Computed values

With G0W0 from r2SCAN, we obtain for B4C (Cm) a calculated minimum direct gap minus fundamental gap from G0W0, excluding exciton binding of 0.35 eV.
Calculations on In2(CN2)3 (R-3c) with G0W0 from r2SCAN yield a calculated minimum direct gap minus fundamental gap from G0W0, excluding exciton binding of 0.00 eV.
Calculations on Nd2Ce2O7 (Cmcm) with G0W0 from r2SCAN (remark: 4f levels left out) yield a calculated minimum direct gap minus fundamental gap from G0W0, excluding exciton binding of 0.05 eV.
With G0W0 from r2SCAN, we obtain for Mo2ZrO8 (Pmn21) a calculated minimum direct gap minus fundamental gap from G0W0, excluding exciton binding of 0.14 eV.
Calculations on ZrLi2TeO6 (R3) with G0W0 from r2SCAN yield a calculated minimum direct gap minus fundamental gap from G0W0, excluding exciton binding of 0.35 eV.
With G0W0 from r2SCAN, we obtain for Mg2HgS3 (Fdd2) a calculated minimum direct gap minus fundamental gap from G0W0, excluding exciton binding of 0.00 eV.
Calculations on ZnMg3Te4 (P-43m) with G0W0 from r2SCAN yield a calculated minimum direct gap minus fundamental gap from G0W0, excluding exciton binding of 0.00 eV.
With G0W0 from r2SCAN, we obtain for 6H-Ta2Ba4O9 (P63/m) a calculated minimum direct gap minus fundamental gap from G0W0, excluding exciton binding of 0.04 eV.
Calculations on rhombohedral LaGaO3 (R-3c) with G0W0 from r2SCAN yield a calculated minimum direct gap minus fundamental gap from G0W0, excluding exciton binding of 0.11 eV.
With G0W0 from r2SCAN, we obtain for Y2O4 (C2/m) a calculated minimum direct gap minus fundamental gap from G0W0, excluding exciton binding of 0.13 eV.
With G0W0 from r2SCAN, we obtain for Ti3Sc2O9 (C2/m) a calculated minimum direct gap minus fundamental gap from G0W0, excluding exciton binding of 0.13 eV.
With G0W0 from r2SCAN, we obtain for AuSbSO2F6 (P21/c) a calculated minimum direct gap minus fundamental gap from G0W0, excluding exciton binding of 0.02 eV.
Calculations on tetragonal garnet CaGeO3 with G0W0 from r2SCAN yield a calculated minimum direct gap minus fundamental gap from G0W0, excluding exciton binding of 0.10 eV.
With G0W0 from r2SCAN, we obtain for CuAu-ordered Ga2AsP (P-4m2) a calculated minimum direct gap minus fundamental gap from G0W0, excluding exciton binding of 0.04 eV.
Calculations on GaMgLiF6 (P42nm) with G0W0 from r2SCAN yield a calculated minimum direct gap minus fundamental gap from G0W0, excluding exciton binding of 0.00 eV.
Calculations on Ga4SnO8 (C2/m) with G0W0 from r2SCAN yield a calculated minimum direct gap minus fundamental gap from G0W0, excluding exciton binding of 0.05 eV.
With G0W0 from r2SCAN, we obtain for Sn2Ti3O10 (Cmm2) a calculated minimum direct gap minus fundamental gap from G0W0, excluding exciton binding of 0.00 eV.
Calculations on BaTeO3 (P21/m) with G0W0 from r2SCAN yield a calculated minimum direct gap minus fundamental gap from G0W0, excluding exciton binding of 0.04 eV.
With G0W0 from r2SCAN, we obtain for Cd4SeS3 (P-43m) a calculated minimum direct gap minus fundamental gap from G0W0, excluding exciton binding of 0.00 eV.
Calculations on CsScSe2O6 (P63) with G0W0 from r2SCAN yield a calculated minimum direct gap minus fundamental gap from G0W0, excluding exciton binding of 0.06 eV.
With G0W0 from r2SCAN, we obtain for InAg3F6 (P21/c) a calculated minimum direct gap minus fundamental gap from G0W0, excluding exciton binding of 0.00 eV.
With G0W0 from r2SCAN, we obtain for SrBaO2 (R-3m) a calculated minimum direct gap minus fundamental gap from G0W0, excluding exciton binding of 0.00 eV.
With G0W0 from r2SCAN, we obtain for HfNa2S3 (C2/m) a calculated minimum direct gap minus fundamental gap from G0W0, excluding exciton binding of 0.15 eV.
Calculations on corundum-type Ta2Mg4O9 with G0W0 from r2SCAN yield a calculated minimum direct gap minus fundamental gap from G0W0, excluding exciton binding of 0.00 eV.